Relaxed structures from a DFT study of the ligand transfer F* + B(CH3)3 → CH3* + BF(CH3)2, which hands CH3 to a top Al atom (originally bonded to 5 F) on α-AlF3(11-20)

They can include metastable forms and reference structures, such as a clean host or a free molecule. Learned potentials proposed many of the starting structures, and made any amorphous part.

A slab (Al32BC3F96H9), relaxed in r2SCAN+rVV10 with the first 20 atoms held:
141
Lattice="11.8504 0 0 4.3882 11.694 0 0 0 27.5" pbc="T T F"
F 0.965 1.328 6.005
F 8.915 1.521 6.021
F 5.028 4.251 6.004
F 12.96 4.435 6.013
F 9.062 7.156 6.022
F 5.164 7.356 6.008
F 13.143 10.1 6.006
F 9.213 10.267 6
F 6.961 2.878 6.901
F 11.018 5.801 6.902
F 15.077 8.724 6.902
F 7.287 11.648 6.902
Al 1.901 1.391 7.354
Al 7.961 1.445 7.357
Al 5.964 4.315 7.354
Al 12.016 4.366 7.356
Al 10.017 7.234 7.358
Al 4.225 7.288 7.354
Al 8.283 10.21 7.353
Al 14.081 10.161 7.354
F 12.881 2.877 7.973
F 5.095 5.801 7.972
F 9.155 8.725 7.974
F 13.213 11.648 7.973
F 6.498 0.766 8.144
F 3.365 2.073 8.13
F 10.549 3.687 8.129
F 7.426 4.985 8.142
F 2.763 6.611 8.131
F 11.483 7.915 8.132
F 6.819 9.529 8.118
F 15.546 10.84 8.125
F 4.814 8.181 8.75
F 1.315 0.501 8.757
F 8.538 2.334 8.764
F 5.378 3.426 8.759
F 12.607 5.255 8.759
F 9.441 6.345 8.767
F 13.491 9.273 8.757
F 8.871 11.105 8.752
F 10.85 1.414 9.231
F 3.068 4.342 9.242
F 7.131 7.257 9.224
F 11.179 10.187 9.244
Al 3.955 2.854 9.668
Al 9.965 2.902 9.665
Al 8.014 5.773 9.672
Al 14.033 5.833 9.667
Al 6.242 8.75 9.655
Al 12.068 8.699 9.666
Al 16.129 11.619 9.66
Al 10.285 11.67 9.678
F 4.926 1.418 10.129
F 8.993 4.338 10.13
F 13.049 7.265 10.122
F 5.257 10.184 10.116
F 7.301 0.605 10.594
F 2.545 2.227 10.569
F 11.378 3.53 10.562
F 6.62 5.149 10.605
F 3.586 6.449 10.584
F 10.666 8.073 10.582
F 7.646 9.371 10.562
F 14.719 10.998 10.568
F 0.505 0.771 11.146
F 5.624 7.894 11.117
F 9.339 2.064 11.155
F 4.584 3.691 11.162
F 13.406 5 11.155
F 8.634 6.608 11.163
F 12.688 9.535 11.156
F 9.644 10.832 11.156
F 6.964 2.884 11.644
F 11.019 5.806 11.604
F 15.064 8.718 11.574
F 7.261 11.635 11.606
Al 1.918 1.389 12.048
Al 11.995 4.367 12.045
Al 7.936 1.434 12.075
Al 5.983 4.321 12.087
Al 10.041 7.242 12.065
Al 4.228 7.313 12.056
Al 8.228 10.19 12.08
Al 14.106 10.155 12.052
F 12.889 2.886 12.479
F 5.1 5.813 12.507
F 9.149 8.715 12.498
F 13.22 11.64 12.495
F 10.575 3.783 12.948
F 6.52 0.859 12.997
F 3.345 1.965 12.957
F 2.813 6.728 12.992
F 11.461 7.804 12.996
F 6.817 9.575 12.955
F 15.544 10.712 12.956
F 7.385 4.885 13.051
F 4.817 8.156 13.521
F 1.335 0.642 13.59
F 8.531 2.207 13.61
F 5.383 3.54 13.624
F 12.568 5.149 13.589
F 9.463 6.456 13.604
F 13.524 9.378 13.595
F 8.832 11.006 13.58
F 10.856 1.4 13.714
F 3.052 4.337 13.744
F 11.164 10.169 13.775
F 7.073 7.206 13.908
Al 16.119 11.624 14.346
Al 3.918 2.841 14.368
Al 10.012 2.879 14.351
Al 2.181 5.814 14.35
Al 8.05 5.77 14.428
Al 12.068 8.709 14.383
Al 10.282 11.654 14.381
Al 6.267 8.76 14.492
F 4.903 1.409 14.829
F 9.035 4.308 14.823
F 13.069 7.256 14.821
F 5.326 10.273 14.844
F 7.578 9.149 15.446
F 6.813 0.031 15.744
F 3.004 2.821 15.735
F 10.98 2.928 15.683
F 3.068 5.815 15.749
F 15.129 11.517 15.661
H 5.578 7.106 15.806
H 4.299 8.441 15.846
F 11.243 8.676 15.802
F 7.357 5.768 15.926
C 5.016 7.838 16.401
H 5.705 8.48 16.96
H 14.224 8.315 17.423
H 5.549 5.198 17.476
B 4.195 6.992 17.495
C 4.817 5.7 18.109
C 2.92 7.66 18.105
H 4.054 4.986 18.425
H 14.073 6.942 18.54
H 3.25 8.302 18.933
H 5.352 5.993 19.022

A slab (Al32BC3F96H9), relaxed in r2SCAN+rVV10 with the first 20 atoms held:
141
Lattice="11.8504 0 0 4.3882 11.694 0 0 0 27.5" pbc="T T F"
F 0.965 1.328 6.005
F 8.915 1.521 6.021
F 5.028 4.251 6.004
F 12.96 4.435 6.013
F 9.062 7.156 6.022
F 5.164 7.356 6.008
F 13.143 10.1 6.006
F 9.213 10.267 6
F 6.961 2.878 6.901
F 11.018 5.801 6.902
F 15.077 8.724 6.902
F 7.287 11.648 6.902
Al 1.901 1.391 7.354
Al 7.961 1.445 7.357
Al 5.964 4.315 7.354
Al 12.016 4.366 7.356
Al 10.017 7.234 7.358
Al 4.225 7.288 7.354
Al 8.283 10.21 7.353
Al 14.081 10.161 7.354
F 12.882 2.877 7.974
F 5.093 5.802 7.972
F 9.155 8.725 7.972
F 13.211 11.648 7.973
F 6.497 0.766 8.136
F 3.372 2.07 8.108
F 10.553 3.69 8.137
F 7.424 4.989 8.141
F 2.757 6.613 8.117
F 11.481 7.915 8.135
F 6.825 9.533 8.146
F 15.543 10.838 8.136
F 5.378 3.419 8.749
F 1.315 0.496 8.753
F 8.544 2.332 8.766
F 12.598 5.261 8.753
F 9.431 6.349 8.767
F 4.81 8.18 8.757
F 13.492 9.273 8.759
F 8.875 11.099 8.757
F 10.853 1.416 9.238
F 3.063 4.342 9.199
F 7.117 7.257 9.248
F 11.184 10.189 9.241
Al 3.945 2.853 9.644
Al 14.031 5.829 9.65
Al 9.972 2.907 9.673
Al 8.007 5.771 9.677
Al 6.228 8.745 9.679
Al 12.071 8.698 9.668
Al 16.132 11.624 9.669
Al 10.295 11.678 9.668
F 4.924 1.417 10.116
F 8.992 4.34 10.133
F 13.05 7.264 10.12
F 5.257 10.186 10.132
F 2.534 2.224 10.538
F 7.306 0.602 10.596
F 11.378 3.529 10.586
F 6.608 5.143 10.596
F 3.584 6.45 10.562
F 10.666 8.081 10.588
F 7.639 9.357 10.596
F 14.725 10.999 10.582
F 0.522 0.779 11.144
F 4.558 3.703 11.118
F 13.422 4.98 11.124
F 9.346 2.068 11.161
F 8.634 6.612 11.165
F 5.59 7.905 11.159
F 12.689 9.538 11.159
F 9.674 10.839 11.159
F 6.956 2.869 11.606
F 11.025 5.809 11.592
F 15.058 8.716 11.615
F 7.289 11.634 11.586
Al 1.946 1.399 12.045
Al 7.939 1.446 12.072
Al 5.95 4.289 12.066
Al 12.027 4.386 12.057
Al 10.046 7.235 12.066
Al 4.174 7.267 12.071
Al 8.268 10.213 12.066
Al 14.1 10.162 12.064
F 12.918 2.895 12.494
F 5.075 5.784 12.505
F 9.168 8.729 12.508
F 13.213 11.651 12.501
F 3.404 1.974 12.891
F 6.533 0.881 13.026
F 10.604 3.819 12.982
F 7.367 4.859 13.005
F 2.753 6.67 12.963
F 11.469 7.796 13
F 6.866 9.633 13.006
F 15.516 10.742 12.982
F 1.356 0.578 13.545
F 5.343 3.456 13.543
F 8.548 2.231 13.603
F 12.613 5.215 13.55
F 9.448 6.449 13.598
F 4.775 8.088 13.575
F 13.513 9.391 13.607
F 8.853 11.012 13.604
F 10.891 1.444 13.756
F 7.111 7.25 13.768
F 11.183 10.188 13.789
F 3.072 4.338 13.927
Al 3.865 2.78 14.419
Al 10.013 2.918 14.366
Al 7.986 5.769 14.371
Al 6.224 8.733 14.379
Al 12.061 8.705 14.381
Al 16.144 11.643 14.361
Al 10.304 11.673 14.402
Al 2.212 5.835 14.476
F 8.999 4.341 14.829
F 5.261 10.195 14.827
F 4.924 1.414 14.9
F 13.112 7.309 14.877
F 2.549 2.285 15.328
F 3.624 6.368 15.365
H 4.852 4.174 15.607
H 13.158 4.319 15.641
F 10.935 3.002 15.731
F 11.135 8.6 15.739
F 15.223 11.611 15.727
F 7.092 5.707 15.755
F 7.066 8.721 15.793
F 11.18 11.681 15.796
C 13.551 4.964 16.449
C 4.379 4.194 16.607
B 3.28 5.366 16.742
H 12.813 5.728 16.704
H 4.003 3.211 16.902
H 1.608 4.205 17.232
H 5.259 4.39 17.223
H 2.737 7.189 17.938
C 3.44 6.353 17.959
H 4.454 6.76 18.003
H 3.276 5.821 18.902

A slab (Al32BC3F96H9), relaxed in r2SCAN+rVV10 with the first 20 atoms held:
141
Lattice="11.8504 0 0 4.3882 11.694 0 0 0 27.5" pbc="T T F"
F 0.965 1.328 6.005
F 8.915 1.521 6.021
F 5.028 4.251 6.004
F 12.96 4.435 6.013
F 9.062 7.156 6.022
F 5.164 7.356 6.008
F 13.143 10.1 6.006
F 9.213 10.267 6
F 6.961 2.878 6.901
F 11.018 5.801 6.902
F 15.077 8.724 6.902
F 7.287 11.648 6.902
Al 1.901 1.391 7.354
Al 7.961 1.445 7.357
Al 5.964 4.315 7.354
Al 12.016 4.366 7.356
Al 10.017 7.234 7.358
Al 4.225 7.288 7.354
Al 8.283 10.21 7.353
Al 14.081 10.161 7.354
F 12.882 2.877 7.973
F 5.093 5.801 7.971
F 9.155 8.725 7.974
F 13.213 11.649 7.975
F 6.489 0.763 8.109
F 3.363 2.069 8.134
F 10.554 3.691 8.141
F 7.423 4.993 8.146
F 2.764 6.61 8.137
F 11.488 7.91 8.119
F 6.823 9.536 8.138
F 15.543 10.838 8.133
F 8.869 11.107 8.748
F 1.312 0.501 8.759
F 8.541 2.337 8.76
F 5.372 3.427 8.758
F 12.601 5.253 8.762
F 9.439 6.344 8.764
F 4.818 8.176 8.76
F 13.495 9.265 8.75
F 10.854 1.418 9.239
F 3.061 4.337 9.242
F 7.131 7.269 9.247
F 11.181 10.183 9.2
Al 12.064 8.696 9.65
Al 10.301 11.673 9.644
Al 3.951 2.849 9.667
Al 9.963 2.904 9.673
Al 8.017 5.781 9.681
Al 14.024 5.827 9.67
Al 6.24 8.755 9.675
Al 16.125 11.62 9.668
F 4.934 1.414 10.116
F 8.988 4.34 10.137
F 13.047 7.263 10.121
F 5.254 10.187 10.128
F 7.325 0.605 10.54
F 2.549 2.228 10.589
F 11.367 3.527 10.592
F 6.602 5.167 10.589
F 3.579 6.444 10.589
F 10.664 8.074 10.566
F 7.64 9.382 10.595
F 14.719 10.997 10.582
F 9.338 2.054 11.149
F 12.676 9.548 11.122
F 9.689 10.824 11.12
F 0.512 0.763 11.158
F 4.569 3.687 11.158
F 13.404 4.989 11.163
F 8.655 6.622 11.162
F 5.613 7.915 11.161
F 6.953 2.886 11.583
F 11.036 5.808 11.627
F 15.074 8.718 11.591
F 7.292 11.656 11.602
Al 7.912 1.432 12.045
Al 1.919 1.384 12.067
Al 5.977 4.311 12.062
Al 11.996 4.362 12.072
Al 4.203 7.292 12.065
Al 10.071 7.259 12.077
Al 14.073 10.142 12.054
Al 8.296 10.237 12.066
F 12.887 2.874 12.502
F 5.083 5.798 12.506
F 9.173 8.744 12.505
F 13.182 11.632 12.495
F 6.456 0.856 12.894
F 3.332 1.953 13.008
F 10.587 3.783 13.005
F 7.387 4.891 12.985
F 2.782 6.733 13.002
F 11.492 7.858 12.968
F 6.878 9.67 13.002
F 15.496 10.712 12.978
F 8.498 2.25 13.549
F 13.485 9.315 13.544
F 8.9 11.067 13.55
F 1.314 0.601 13.6
F 5.398 3.512 13.601
F 12.591 5.131 13.613
F 9.466 6.441 13.581
F 4.8 8.079 13.597
F 10.827 1.398 13.771
F 3.08 4.349 13.777
F 7.139 7.281 13.754
F 11.17 10.187 13.934
Al 5.988 0.053 14.417
Al 3.938 2.854 14.389
Al 9.939 2.881 14.376
Al 2.191 5.821 14.382
Al 8.007 5.79 14.366
Al 6.263 8.756 14.368
Al 16.088 11.608 14.365
Al 12.042 8.694 14.478
F 8.976 4.341 14.827
F 5.257 10.187 14.828
F 4.926 1.42 14.896
F 12.997 7.221 14.872
F 7.284 0.54 15.352
F 10.643 8.147 15.379
H 12.949 10.231 15.62
F 7.101 5.765 15.741
H 9.437 10.372 15.658
F 15.154 11.503 15.721
F 3.02 2.824 15.756
F 10.801 2.884 15.779
F 3.099 5.905 15.754
F 7.158 8.804 15.753
C 12.582 9.572 16.428
H 13.343 8.828 16.67
C 9.894 10.287 16.664
B 11.015 9.135 16.752
H 10.247 11.257 17.019
H 9.009 10.031 17.25
H 12.665 10.33 17.213
H 11.654 7.329 17.925
H 9.921 7.686 18.02
C 10.917 8.135 17.965
H 11.072 8.665 18.91

A slab (Al32BC3F96H9), relaxed in r2SCAN+rVV10 with the first 20 atoms held:
141
Lattice="11.8504 0 0 4.3882 11.694 0 0 0 27.5" pbc="T T F"
F 0.965 1.328 6.005
F 8.915 1.521 6.021
F 5.028 4.251 6.004
F 12.96 4.435 6.013
F 9.062 7.156 6.022
F 5.164 7.356 6.008
F 13.143 10.1 6.006
F 9.213 10.267 6
F 6.961 2.878 6.901
F 11.018 5.801 6.902
F 15.077 8.724 6.902
F 7.287 11.648 6.902
Al 1.901 1.391 7.354
Al 7.961 1.445 7.357
Al 5.964 4.315 7.354
Al 12.016 4.366 7.356
Al 10.017 7.234 7.358
Al 4.225 7.288 7.354
Al 8.283 10.21 7.353
Al 14.081 10.161 7.354
F 12.883 2.877 7.973
F 5.093 5.801 7.971
F 9.155 8.725 7.973
F 13.213 11.649 7.975
F 6.488 0.762 8.106
F 3.364 2.07 8.13
F 10.554 3.691 8.138
F 7.425 4.994 8.136
F 2.764 6.612 8.139
F 11.487 7.911 8.122
F 6.822 9.536 8.141
F 15.542 10.837 8.138
F 8.871 11.106 8.748
F 1.312 0.501 8.759
F 8.547 2.337 8.758
F 5.374 3.426 8.757
F 12.603 5.254 8.76
F 9.437 6.346 8.763
F 4.814 8.176 8.761
F 13.496 9.266 8.753
F 10.858 1.418 9.24
F 3.065 4.34 9.239
F 7.126 7.268 9.246
F 11.184 10.184 9.207
Al 10.303 11.675 9.644
Al 3.95 2.848 9.663
Al 9.971 2.909 9.672
Al 8.013 5.779 9.672
Al 14.024 5.827 9.672
Al 12.067 8.697 9.655
Al 6.234 8.751 9.678
Al 16.126 11.62 9.671
F 4.934 1.414 10.114
F 8.986 4.34 10.132
F 13.044 7.263 10.123
F 5.254 10.186 10.13
F 7.331 0.609 10.53
F 2.548 2.227 10.584
F 11.371 3.536 10.592
F 6.594 5.167 10.574
F 3.571 6.45 10.598
F 10.66 8.076 10.565
F 7.637 9.378 10.592
F 14.726 10.996 10.596
F 9.349 2.058 11.146
F 12.683 9.544 11.133
F 9.687 10.826 11.122
F 0.512 0.762 11.159
F 4.568 3.683 11.155
F 13.408 4.986 11.157
F 8.646 6.616 11.156
F 5.6 7.914 11.167
F 6.962 2.891 11.561
F 11.037 5.811 11.624
F 15.071 8.722 11.627
F 7.288 11.653 11.593
Al 7.922 1.444 12.032
Al 5.978 4.309 12.048
Al 1.92 1.385 12.063
Al 12.007 4.371 12.083
Al 4.19 7.282 12.084
Al 10.058 7.251 12.065
Al 8.29 10.234 12.06
Al 14.075 10.153 12.072
F 12.887 2.87 12.5
F 5.088 5.792 12.506
F 9.16 8.737 12.499
F 13.175 11.641 12.49
F 6.454 0.867 12.864
F 3.34 1.939 13.001
F 10.582 3.792 12.992
F 7.397 4.89 12.958
F 2.784 6.721 13.033
F 11.47 7.859 12.963
F 6.872 9.668 12.995
F 15.482 10.726 13.019
F 8.499 2.257 13.545
F 1.322 0.606 13.6
F 5.422 3.499 13.588
F 12.61 5.13 13.612
F 9.462 6.438 13.581
F 4.805 8.062 13.615
F 13.475 9.353 13.573
F 8.885 11.062 13.554
F 7.147 7.282 13.743
F 10.813 1.396 13.786
F 3.098 4.323 13.769
F 11.118 10.167 13.897
Al 7.993 5.78 14.349
Al 5.993 0.056 14.369
Al 3.953 2.847 14.372
Al 9.949 2.894 14.369
Al 12.039 8.699 14.438
Al 6.267 8.755 14.364
Al 16.111 11.626 14.394
Al 2.208 5.812 14.457
F 8.957 4.34 14.829
F 5.264 10.177 14.827
F 4.935 1.407 14.874
F 12.945 7.235 14.866
F 7.262 0.492 15.35
F 10.572 8.158 15.408
F 10.869 2.977 15.733
F 7.045 5.742 15.701
F 7.165 8.785 15.75
F 3.098 2.83 15.782
H 9.402 10.436 15.809
F 15.318 11.625 15.832
H 4.225 5.584 16.033
C 3.179 5.894 16.126
F 12.272 9.457 16.053
H 3.172 6.904 16.542
B 10.903 9 16.695
C 9.899 10.219 16.773
H 2.739 5.235 16.878
H 10.373 11.117 17.169
H 9.045 9.98 17.411
H 11.935 7.292 17.667
C 11.189 8.055 17.901
H 10.274 7.548 18.218
H 11.553 8.623 18.76

A slab (Al32BC3F96H9), relaxed in r2SCAN+rVV10 with the first 20 atoms held:
141
Lattice="11.8504 0 0 4.3882 11.694 0 0 0 27.5" pbc="T T F"
F 0.965 1.328 6.005
F 8.915 1.521 6.021
F 5.028 4.251 6.004
F 12.96 4.435 6.013
F 9.062 7.156 6.022
F 5.164 7.356 6.008
F 13.143 10.1 6.006
F 9.213 10.267 6
F 6.961 2.878 6.901
F 11.018 5.801 6.902
F 15.077 8.724 6.902
F 7.287 11.648 6.902
Al 1.901 1.391 7.354
Al 7.961 1.445 7.357
Al 5.964 4.315 7.354
Al 12.016 4.366 7.356
Al 10.017 7.234 7.358
Al 4.225 7.288 7.354
Al 8.283 10.21 7.353
Al 14.081 10.161 7.354
F 12.881 2.877 7.974
F 5.094 5.801 7.971
F 9.152 8.725 7.972
F 13.21 11.648 7.974
F 6.496 0.765 8.134
F 3.367 2.071 8.118
F 10.553 3.698 8.145
F 7.429 4.994 8.126
F 2.762 6.61 8.137
F 11.479 7.914 8.145
F 6.821 9.533 8.136
F 15.546 10.843 8.113
F 1.31 0.496 8.745
F 8.54 2.336 8.766
F 5.371 3.424 8.754
F 12.598 5.255 8.762
F 9.436 6.347 8.764
F 4.807 8.176 8.761
F 13.495 9.268 8.754
F 8.876 11.099 8.756
F 10.843 1.422 9.219
F 3.058 4.339 9.234
F 7.118 7.262 9.237
F 11.185 10.187 9.244
Al 16.119 11.622 9.648
Al 3.942 2.847 9.656
Al 9.968 2.91 9.674
Al 8.009 5.776 9.664
Al 14.021 5.826 9.671
Al 6.228 8.75 9.67
Al 12.08 8.704 9.681
Al 10.298 11.675 9.667
F 4.927 1.416 10.118
F 8.984 4.343 10.13
F 13.051 7.263 10.132
F 5.255 10.189 10.117
F 7.31 0.601 10.59
F 2.534 2.218 10.555
F 11.359 3.53 10.616
F 6.594 5.146 10.556
F 3.577 6.444 10.586
F 10.673 8.072 10.59
F 7.639 9.354 10.586
F 14.72 10.995 10.557
F 0.49 0.791 11.106
F 4.563 3.685 11.145
F 9.347 2.076 11.162
F 13.399 4.989 11.16
F 8.635 6.616 11.155
F 5.606 7.914 11.162
F 12.719 9.549 11.156
F 9.672 10.84 11.156
F 7.281 11.625 11.55
F 6.954 2.866 11.592
F 15.087 8.722 11.619
F 11.016 5.793 11.65
Al 1.898 1.356 12.03
Al 5.977 4.306 12.037
Al 7.945 1.443 12.065
Al 12.011 4.363 12.1
Al 10.04 7.241 12.073
Al 4.196 7.28 12.068
Al 8.259 10.214 12.053
Al 14.142 10.184 12.082
F 12.904 2.868 12.501
F 5.103 5.795 12.489
F 9.155 8.737 12.5
F 13.233 11.668 12.499
F 3.359 1.917 12.912
F 7.415 4.881 12.922
F 15.572 10.784 12.943
F 6.534 0.885 13.013
F 2.802 6.694 13.013
F 11.453 7.83 12.985
F 6.857 9.655 13.014
F 10.614 3.797 13.069
F 1.325 0.525 13.494
F 8.522 2.241 13.604
F 5.404 3.513 13.572
F 12.616 5.147 13.626
F 9.437 6.47 13.608
F 4.779 8.053 13.612
F 13.526 9.378 13.576
F 8.848 11.013 13.591
F 7.128 7.281 13.717
F 3.104 4.322 13.763
F 11.213 10.229 13.768
F 10.899 1.472 13.903
Al 3.914 2.821 14.296
Al 7.949 5.782 14.331
Al 9.943 2.91 14.439
Al 6.227 8.736 14.375
Al 12.069 8.73 14.368
Al 10.3 11.67 14.386
Al 2.212 5.832 14.457
Al 16.101 11.626 14.479
F 4.936 1.451 14.825
F 8.954 4.385 14.83
F 13.055 7.31 14.834
F 5.255 10.156 14.873
F 14.78 11.164 15.396
F 2.868 2.634 15.591
F 6.895 5.643 15.598
F 11.105 8.651 15.705
F 7.053 8.644 15.8
H 7.464 11.378 15.817
F 0.697 0.884 15.881
F 11.041 11.646 15.853
F 10.599 2.897 15.952
H 4.165 5.481 16.083
C 3.104 5.743 16.169
H 3.048 6.689 16.712
C 2.842 0.008 16.832
H 2.653 4.98 16.81
B 1.703 1.048 16.879
H 3.75 0.369 17.315
H 6.917 10.797 17.366
H 12.568 2.883 17.573
C 1.31 2.059 17.971
H 2.174 2.441 18.515
H 0.671 1.544 18.699

A slab (Al32CF95H3), relaxed in r2SCAN+rVV10 with the first 20 atoms held:
131
Lattice="11.8504 0 0 4.3882 11.694 0 0 0 27.5" pbc="T T F"
F 0.965 1.328 6.005
F 8.915 1.521 6.021
F 5.028 4.251 6.004
F 12.96 4.435 6.013
F 9.062 7.156 6.022
F 5.164 7.356 6.008
F 13.143 10.1 6.006
F 9.213 10.267 6
F 6.961 2.878 6.901
F 11.018 5.801 6.902
F 15.077 8.724 6.902
F 7.287 11.648 6.902
Al 1.901 1.391 7.354
Al 7.961 1.445 7.357
Al 5.964 4.315 7.354
Al 12.016 4.366 7.356
Al 10.017 7.234 7.358
Al 4.225 7.288 7.354
Al 8.283 10.21 7.353
Al 14.081 10.161 7.354
F 12.882 2.877 7.973
F 5.094 5.802 7.972
F 9.153 8.725 7.973
F 13.212 11.648 7.974
F 6.494 0.765 8.128
F 3.366 2.07 8.127
F 10.553 3.689 8.132
F 7.428 4.993 8.126
F 2.763 6.611 8.134
F 11.485 7.917 8.124
F 6.82 9.533 8.137
F 15.544 10.84 8.13
F 1.314 0.5 8.758
F 8.546 2.333 8.763
F 5.375 3.424 8.755
F 12.604 5.256 8.758
F 9.434 6.347 8.763
F 4.808 8.177 8.76
F 13.492 9.27 8.756
F 8.874 11.103 8.753
F 10.855 1.416 9.238
F 3.065 4.341 9.234
F 7.117 7.261 9.239
F 11.183 10.188 9.232
Al 3.95 2.851 9.662
Al 9.975 2.91 9.669
Al 8.007 5.772 9.663
Al 14.027 5.83 9.667
Al 6.229 8.748 9.672
Al 12.067 8.697 9.662
Al 16.128 11.62 9.665
Al 10.298 11.677 9.662
F 4.93 1.417 10.12
F 8.988 4.34 10.125
F 13.045 7.264 10.122
F 5.255 10.186 10.125
F 7.318 0.605 10.573
F 2.544 2.223 10.571
F 11.38 3.533 10.581
F 6.596 5.147 10.564
F 3.577 6.451 10.589
F 10.653 8.072 10.559
F 7.637 9.37 10.58
F 14.724 10.989 10.576
F 12.69 9.538 11.149
F 9.67 10.841 11.149
F 0.51 0.765 11.153
F 9.353 2.071 11.155
F 4.572 3.685 11.151
F 13.41 4.992 11.151
F 8.625 6.61 11.151
F 5.598 7.916 11.163
F 6.964 2.878 11.587
F 11.019 5.8 11.597
F 15.066 8.714 11.628
F 7.278 11.64 11.601
Al 10.037 7.233 12.049
Al 1.92 1.388 12.057
Al 7.944 1.449 12.056
Al 5.983 4.308 12.052
Al 12.012 4.378 12.072
Al 4.193 7.277 12.082
Al 8.266 10.211 12.058
Al 14.095 10.159 12.064
F 12.892 2.879 12.493
F 5.105 5.797 12.498
F 9.154 8.724 12.486
F 13.22 11.658 12.489
F 7.42 4.883 12.944
F 11.464 7.817 12.935
F 6.52 0.882 12.966
F 3.356 1.942 12.961
F 10.579 3.802 12.969
F 2.797 6.699 13.022
F 6.851 9.64 12.986
F 15.522 10.734 12.974
F 1.335 0.614 13.597
F 8.526 2.238 13.596
F 5.418 3.515 13.588
F 12.597 5.153 13.601
F 9.458 6.452 13.591
F 4.793 8.062 13.617
F 13.504 9.398 13.601
F 8.848 10.995 13.595
F 11.184 10.201 13.697
F 10.85 1.419 13.764
F 3.091 4.319 13.771
F 7.143 7.274 13.753
Al 12.021 8.711 14.343
Al 3.946 2.836 14.357
Al 9.993 2.916 14.367
Al 7.985 5.771 14.351
Al 6.251 8.746 14.378
Al 16.113 11.628 14.371
Al 10.32 11.665 14.354
Al 2.198 5.82 14.463
F 4.955 1.408 14.819
F 8.991 4.351 14.832
F 13.005 7.305 14.821
F 5.268 10.195 14.823
F 11.012 8.651 15.645
F 3.036 2.742 15.728
F 10.942 2.997 15.708
F 6.975 5.652 15.651
F 15.194 11.566 15.733
F 11.242 11.681 15.716
F 7.106 8.742 15.781
H 4.185 5.564 16.057
C 3.126 5.831 16.154
H 3.076 6.806 16.642
H 2.694 5.102 16.844
